Crystal; Symmetry; System; Functional; Remark; Result
pyrite-type cobalt phosphosulfide (100); -; atoms: as cut; r2SCAN+rVV10; -; "depth of the valence band maximum below the vacuum level in semilocal DFT 6.08 eV; electron affinity E_ea calculated with a semilocal XC functional 4.65 eV"
HfTi4N4; I4/m; interstitial O; r2SCAN; with one N atom pushed out of its site; V(host + one O atom) − V(host) 1.1 Å3
monoclinic AsSb₃₁Si₁₆Zn₁₆ (001); C2, monoclinic; -; r2SCAN; -; surface energy σ 0.68 J/m2
triclinic Pd₁₃Se₂; P-1, triclinic; -; r2SCAN; -; B_0 139 GPa
ThOS; P4/nmm; -; an optimally tuned hybrid (PBE-based); -; "SR exact-exchange weight from optimal tuning 28.9 %; WF spread Ω for the orbital used to tune the hybrid 2.40 Å²"
orthorhombic GaO₆Y₃ (110); Cmc2₁, orthorhombic; -; r2SCAN; -; "electron affinity E_ea calculated with a semilocal XC functional 1.17 eV; depth of the valence band maximum below the vacuum level in semilocal DFT 5.59 eV"
CaPtCu; Pnma; (210) surface; r2SCAN+rVV10; -; work function 3.61 eV
trigonal Cu₅S₄; P3m1, trigonal; -; r2SCAN+rVV10; -; calculated VBM–CBM gap 0.00 eV
Ag3Au4; Immm; -; r2SCAN+rVV10; -; volume per atom 17.1 Å3/atom
tetragonal FeMn₅; P4/mmm, tetragonal; -; r2SCAN; -; B_0 81 GPa
cubic Bi₃La₄ (111); I-43d, cubic; -; r2SCAN+rVV10; -; surface energy σ 1.00 J/m2
trigonal Mg₅SeTe₄ (11-20); P3m1, trigonal; -; r2SCAN+rVV10; -; ionisation energy 6.10 eV